transition-state theory on optB88-vdW//r2SCAN+rVV10 gives the reaction O-H* + Ru(tmm)(CO)3 → O-Ru(CO)3(tmm·H)* (Ru(tmm)(CO)3 = tricarbonyl(trimethylenemethane)ruthenium) at a full inhibitor layer of methanesulfonic acid (bound by MeSO3H + OH* → CH3SO3* + H2O; 0.7 per nm²) on SiOCH model surface of methylated a-SiO2 (2.8 Si-CH3/nm², 1.4 OH/nm²) (surface cell area 1.45 nm², p = 10 Pa) (remark: not checked against measurements; one patch of a glass that a learned potential made; the product can fall back, so it assumes a further step that takes 1 s; the slab may have a lower form; with estimated vibrations) a log10 of the site-normalized net reaction rate in s⁻¹ at 150 °C, with competing channels neglected of -24.1, a log10 of the site-normalized net reaction rate in s⁻¹ at 250 °C, with competing channels neglected of -22.1 and a log10 of the site-normalized net reaction rate in s⁻¹ at 350 °C, with competing channels neglected of -20.8.
transition-state theory on r2SCAN+rVV10 predicts that the reaction Ru(tmm)(CO)3 → Ru(tmm)(CO)2* + CO* (Ru(tmm)(CO)3 = tricarbonyl(trimethylenemethane)ruthenium) at a full inhibitor layer of ethanol (bound by EtOH → C2H5O* + ½ H2; 5.7 per nm²), less one molecule per cell, on bare Ru(0001) (1.57 nm² cell, gas at 10 Pa) (remark: not checked against measurements; from a constrained structure, not a true saddle; the inhibitors move aside, over an unknown barrier; the rate leaves out the wait in a deeper state, so may be far too fast; the top may be a constrained point on the way into the layer; with estimated vibrations) has a log10 of the site-normalized net reaction rate in s⁻¹ at 150 °C, with competing channels neglected of -4.5, a log10 of the site-normalized net reaction rate in s⁻¹ at 250 °C, with competing channels neglected of -4.0 and a log10 of the site-normalized net reaction rate in s⁻¹ at 350 °C, with competing channels neglected of -3.6.
transition-state theory on rev-vdW-DF2//r2SCAN+rVV10 predicts that the reaction [CO2]H* + RuO4 → [CO2]ORuO2(OH)* at a full inhibitor layer of HCOOH (bound by HCOOH + NH2* → CHO2* + NH3; 4.3 per nm²), less one molecule per cell, on a-Si3N4 with 4.3 NH2/nm² and 4.3 NH/nm² (surface cell area 1.16 nm², p = 10 Pa) (remark: not checked against measurements; its edge-sharing tetrahedra may be unusually reactive; one patch of a glass that a learned potential made; the slab has a lower form; with estimated vibrations) has a log10 of the site-normalized net reaction rate in s⁻¹ at 150 °C, with competing channels neglected of -1.1, a log10 of the site-normalized net reaction rate in s⁻¹ at 250 °C, with competing channels neglected of -0.8 and a log10 of the site-normalized net reaction rate in s⁻¹ at 350 °C, with competing channels neglected of -0.8.
transition-state theory on r2SCAN+rVV10 predicts that the reaction SiMe2(NMe2)2 → C6H17N2Si* + H* (by C-H scission; SiMe2(NMe2)2 = bis(dimethylamino)dimethylsilane) on bare Cu(111) surface (surface cell area 0.88 nm², p = 10 Pa) (remark: this method missed its lab check on sticking probabilities; assumes that the H is carried off) has a log10 of the site-normalized net reaction rate in s⁻¹ at 150 °C, with competing channels neglected of 0.8, a log10 of the site-normalized net reaction rate in s⁻¹ at 250 °C, with competing channels neglected of 0.5, a log10 of the site-normalized net reaction rate in s⁻¹ at 350 °C, with competing channels neglected of 0.3 and a log10 of the site-normalized net reaction rate in s⁻¹ at 450 °C, with competing channels neglected of 0.2.
transition-state theory on r2SCAN+rVV10 gives the reaction Ru(tmm)(CO)3 → Ru(CO)3* + tmm* (Ru(tmm)(CO)3 = tricarbonyl(trimethylenemethane)ruthenium) on bare W(110) surface (surface cell area 1.13 nm², p = 10 Pa) (remark: this method missed its lab check on sticking probabilities; a higher saddle may lie on the way; the adsorbed molecule has a nearly broken bond; the product can fall back, so it assumes a further step that takes 1 s; with estimated vibrations) a log10 of the site-normalized net reaction rate in s⁻¹ at 150 °C, with competing channels neglected of 0.8, a log10 of the site-normalized net reaction rate in s⁻¹ at 250 °C, with competing channels neglected of 2.9, a log10 of the site-normalized net reaction rate in s⁻¹ at 350 °C, with competing channels neglected of 2.6 and a log10 of the site-normalized net reaction rate in s⁻¹ at 450 °C, with competing channels neglected of 2.3.
transition-state theory on rev-vdW-DF2//r2SCAN+rVV10 gives the reaction AlMe2(OiPr) → AlC5H13O(H)* (in which the surface's O-H bond parts, with what it took from the surface in brackets; AlMe2(OiPr) = isopropoxodimethylaluminium) on a-Al2O3 (7.2 OH/nm²) (surface cell area 1.11 nm², p = 10 Pa) (remark: this method missed its lab check on sticking probabilities; includes a surface proton's move; no saddle was found; one patch of a glass that a learned potential made; the product can fall back, so it assumes a further step that takes 1 s; the slab has a lower form) a log10 of the site-normalized net reaction rate in s⁻¹ at 150 °C, with competing channels neglected of 0.2, a log10 of the site-normalized net reaction rate in s⁻¹ at 250 °C, with competing channels neglected of 0.3, a log10 of the site-normalized net reaction rate in s⁻¹ at 350 °C, with competing channels neglected of 0.2 and a log10 of the site-normalized net reaction rate in s⁻¹ at 450 °C, with competing channels neglected of -1.5.
transition-state theory on optB88-vdW//r2SCAN+rVV10 predicts that the reaction MoO2Cl2 → MoO2Cl* + Cl* at a full inhibitor layer of trimethoxy(propyl)silane (bound by Si(nPr)(OMe)3 + H* → SiC5H13O2* + CH4O; 2.5 per nm²), less one molecule per cell, on a-HfO2 (6.7 OH/nm²) (surface cell area 1.19 nm², p = 10 Pa) (remark: not checked against measurements; from a constrained structure, not a true saddle; one patch of a glass that a learned potential made; the product can fall back, so it assumes a further step that takes 1 s; with estimated vibrations) has a log10 of the site-normalized net reaction rate in s⁻¹ at 250 °C, with competing channels neglected of -2.7, a log10 of the site-normalized net reaction rate in s⁻¹ at 400 °C, with competing channels neglected of -3.5 and a log10 of the site-normalized net reaction rate in s⁻¹ at 550 °C, with competing channels neglected of -5.3.
transition-state theory on optB88-vdW//r2SCAN+rVV10 gives the reaction [C4H10O3P]* + Ru(dmbd)(CO)3 → [C4H10O3P]Ru(dmbd)(CO)2* + CO (Ru(dmbd)(CO)3 = tricarbonyl(2,3-dimethylbutadiene)ruthenium) at a full inhibitor layer of butylphosphonic acid (bound by BuPO3H2 → PC4H10O3* + ½ H2; 5.6 per nm²) on TiN(100) (clean surface) (surface cell area 1.78 nm², p = 10 Pa) (remark: not checked against measurements; from a constrained structure, not a true saddle; the final products' energy is unknown; with estimated vibrations) a log10 of the site-normalized net reaction rate in s⁻¹ at 150 °C, with competing channels neglected of -86.3, a log10 of the site-normalized net reaction rate in s⁻¹ at 250 °C, with competing channels neglected of -70.5 and a log10 of the site-normalized net reaction rate in s⁻¹ at 350 °C, with competing channels neglected of -59.7.